| Compound | Symmetry | Case | Functional | Remark | Formation energy [eV] |
|---|---|---|---|---|---|
| orthorhombic Mo3WS4Te4 | Pmm2 | neutral vacant Te site (Va_Te) (next to 3 Mo), relative to the pure elements, supercell of 24 atoms | r2SCAN+rVV10 | - | 2.80 |
| trigonal Sn3GeSSe7 | P3m1 | neutral vacant Se site (Va_Se) (site 3 of 7), relative to the pure elements, supercell of 48 atoms | PET-MAD-S 1.6+D3(BJ) (machine-learned potential) | - | 0.73 |
| trigonal TlGeVCl6 | P312 | neutral Li at an interstitial site (Li_i), relative to the pure elements, supercell of 27 atoms | MACE-MPA-0 (machine-learned potential) | - | -2.25 |
| cubic AlZnY2 | Fm-3m | neutral vacant Al site (Va_Al), relative to the pure elements, supercell of 32 atoms | PET-OMAD-S (machine-learned potential) | - | 1.49 |
| rhombohedral SrAsH | R3m | neutral vacant Sr site (Va_Sr), relative to the pure elements, supercell of 36 atoms | MACE-MPA-0+D3(BJ) (machine-learned potential) | - | 4.05 |
| cubic PtCo4Ti | F-43m | neutral vacant Pt site (Va_Pt), relative to the pure elements, supercell of 24 atoms | SevenNet-0 (machine-learned potential) | - | 2.92 |
| trigonal Cu2YBaGe2 | P-3m1 | neutral Cu on the Ge site (Cu_Ge), relative to the pure elements, supercell of 24 atoms | MACE-MPA-0 (machine-learned potential) | - | 1.32 |
| orthorhombic Ag3Sr5 | Fmmm | neutral native Ag interstitial (Ag_i), 32-atom simulation cell, Sr-rich chemical potentials | AM05 | doubtful: it includes the strain energy of another functional's geometry | 1.21 |